DFT results

At the PBE level, strontiofluorite (SrF2) (remark: without LO-TO splitting) shows a highest zone-center phonon frequency of 271 cm⁻¹. Experimentally, SrF2 (Fm-3m) has a highest zone-centre phonon of 383 cm⁻¹ (fluorite, 300 K).

At the LDA level, hexagonal IrCo (P63/mmc, no. 194) (remark: not the ground state) shows a density of states within about 0.2 eV of the Fermi level of 1.470 states/eV per atom, a mean Fermi velocity of 3.070 10⁵ m/s, a spin polarisation near the Fermi level of 0.64 % and a largest spin moment on one atom of 1.345 μB.